First-principles data

| Compound | Symmetry | Case | Method | Mean distance from H to 2 Be neighbours (for the defect's H, 104-site cell, one k-point) [Å] | Bond length F-Be (the shortest at the defect, 104-site cell, one k-point) [Å] |
|---|---|---|---|---|---|
| wurtzite BeO | P63mc | F on O's site next to interstitial H, charge -2, Cs symmetry | HSE06 at r2SCAN's lattice | 1.409 | 1.461 |